Computed values

BaMgYTaO₆ (space group #216) / GGA-PBEsol / hole effective mass (harmonic mean over directions) 1.231 m0
SrAuIn (space group #62), (001) in-plane biaxial strain of +0.75% / r²SCAN / V/N 26 Å³/atom
TaRh (space group #221), cell parameters taken from ScRh / MGGAC / reflectance at 589 nm 30.48 % / n at 589 nm 2.035 / extinction coefficient k at 589 nm 1.581 / n at 193 nm 1.073 / extinction coefficient k at 193 nm 2.878
La₂Ni₄InSi₃ (space group #115) / r²SCAN / cell parameter a 4.168 Å / lattice parameter c 9.834 Å / crystal density 6.917 g/cm³ / average nearest-neighbor distance 2.546 Å